Computed values

Formula; Symmetry; System; Theory; Result
monoclinic FeCr2S2Se2; C2/m; (001) plane strained biaxially by +1.6%; DFT-PBE; "longest Se–neighbour distance in the first coordination sphere 2.544 Å; relative change in the (001) interplanar spacing -1.001 %"
Zr2TiMoSe8; P2/m; -3% uniaxial strain along [010]; PBE+D3(BJ); "longest Se–neighbour distance in the first coordination sphere 2.672 Å; average Poisson strain 0.689 %"
SnGeSe2; Pmc21; +0.75% biaxial strain in the (001) plane; rev-vdW-DF2; "longest Se–neighbour distance in the first coordination sphere 2.837 Å; relative change in the (001) interplanar spacing -0.334 %"
monoclinic PtPdTe2Se2; Pm; P = 1.5 GPa; DFT-PBE; "longest Se–neighbour distance in the first coordination sphere 2.649 Å; ΔV/V_0 -2.712 %"